DFT results

Task: estimate the r2SCAN+U result for FeSrO2Br (space group C2/m).
Answer: magnetic moment per atom 0.00 μB per atom

Q: What does DFT-r2SCAN give for BaPd2In5 (space group Immm)?
A: The elastic constant C11 is 97.0 GPa, the elastic constant C12 is 48.0 GPa, the elastic constant C13 is 29.7 GPa, the elastic constant C22 is 114 GPa, the elastic constant C23 is 50.8 GPa and the elastic constant C33 is 93.2 GPa.

Q: What does r2SCAN+rVV10 give for C16H16F3NO4 (space group P-1)?
A: The E(VB) − E(VB−1) is 0.03 eV.

Task: estimate the DFT-r2SCAN result for ZnRaOS (space group Cmcm).
Answer: E_form -1.97 eV atom⁻¹

Q: What does r2SCAN+rVV10 shifted to the HSE06 gap give for Gd2CaPo4 (space group P2/m)?
A: The refractive index (589 nm, 35° from c) is 3.64, the RI at 589 nm (along b) is 4.00 and the refractive index at 589 nm in a direction 17° from the a axis is 4.63.

Task: estimate the r2SCAN+rVV10 result for the 121Sb Mössbauer spectrum of barium silver antimonide BaAg4Sb3 (space group P4/mmm).
Answer: mean IS (vs. InSb) 0.32 mm/s

Q: What does r2SCAN+rVV10 give for C12H14O16Zn3 (space group P-1)?
A: The B/G ratio is 1.61, the longitudinal wave velocity is 3.95 km/s, the S-wave velocity VS is 2.30 km/s, the mean acoustic wave velocity is 2.55 km/s, the θD is 363 K and the theoretical minimum κL is 1.1 W/m·K.

Task: estimate the DFT-r2SCAN result for intermetallic HfPd6Al (space group P4/mmm).
Answer: Fermi-level DOS including spin-orbit effects 0.32 per eV per atom

Task: estimate the DFT-r2SCAN result for intermetallic Mg2PdAg (space group P4/mmm).
Answer: elastic constant C11 106 GPa, elastic constant C12 73.6 GPa, elastic constant C13 74.5 GPa, elastic constant C33 93.9 GPa, elastic constant C44 56.7 GPa and elastic constant C66 51.6 GPa

Q: What does r2SCAN+rVV10 give for the lead uranium sulfide PbUS3 (space group Pnma)?
A: The magnetic moment per atom is 0.40 μB per atom.

Q: What does r2SCAN+U give for the barium iron neptunium oxide BaFeNpO5 (space group C2/c)?
A: The magnetic moment per atom is 0.62 μB per atom.

Q: What does DFT-r2SCAN give for intermetallic SrRhIrSn2 (space group P4/nmm)?
A: The mean atoms-in-molecules (AIM) charge on Sr is 1.43 e, the mean atoms-in-molecules (AIM) charge on Rh is -0.78 e, the mean atoms-in-molecules (AIM) charge on Ir is -1.49 e and the mean atoms-in-molecules (AIM) charge on Sn is 0.42 e.